Simulation summary

Crystal  Symmetry  Case  Theory  Result
Al2B4N5P  No. 8  -0.8% biaxial strain in the (001) plane  rev-vdW-DF2  lattice parameter a 14.08 Å; cell parameter along the b axis 2.797 Å; c lattice constant 9.410 Å; crystal density 2.330 g/cm³; ⟨d_NN⟩ 1.567 Å; d_min(P–first shell) 1.831 Å
Co4Cu3Al7  No. 156  +1.6% uniaxial strain along [11-20]  PBE  lattice parameter a 2.748 Å; c lattice constant 28.16 Å; crystal density 5.490 g/cm³; ⟨d_NN⟩ 2.470 Å; d_min(Al–first shell) 2.430 Å; longest center-to-vertex distance in the Al coordination polyhedron 2.855 Å